{"compound": "ScTaC2", "space_group": "P63/mmc", "system": "on the lattice of ScTaN2", "method": "DFT (PBE)", "calculated bandgap [eV]": 0.00}
{"compound": "GeSb2Se2Te2", "system": "2D sheet, +0.75% uniaxial strain along a shortest lattice vector", "method": "rVV10", "remark": "doubtful", "ionization potential [eV]": 5.97}